DFT results

Q: What does r2SCAN+rVV10 give for CsLaZnTe₃ (Cmcm)?
A: The mean phonon frequency (Cs) is 54 cm-1, the mean phonon frequency (La) is 102 cm-1, the mean phonon frequency (Zn) is 119 cm-1 and the mean phonon frequency (Te) is 94 cm-1.

Q: What does r2SCAN+rVV10 give for Cu2Al2Te3Se (C2)?
A: The mean phonon frequency (Cu) is 123 cm-1, the mean phonon frequency (Al) is 289 cm-1, the mean phonon frequency (Te) is 119 cm-1 and the mean phonon frequency (Se) is 155 cm-1.